Calculated properties

Q: What does RPBE give for diffusion of the interstitial B along the (112)[1-10] symmetric tilt grain boundary in C11b WSi2 (remark: not checked against measurements)?
A: The E_segr vs the same defect in bulk WSi2 (<0 = bound) is -1.88 eV.

Q: What does RPBE give for diffusion of the Si vacancy along the coincidence interface of tetragonal WSi2(110) with N-terminated TiN(111) (4:9 supercell match, relative rotation 0.2°, with the strain (1.2% and 0.4%) applied to TiN) (remark: the same calculation in r2SCAN missed its lab check; an idealized interface)?
A: The E_segr vs the same defect in bulk WSi2 (<0 = bound) is -0.66 eV.